Computed values

Calculations on WNb (No. 65) with WC (remark: doubtful: it includes the strain energy of another functional's geometry) yield an energy difference ΔE with respect to the Cmme phase of -14.41 meV/atom.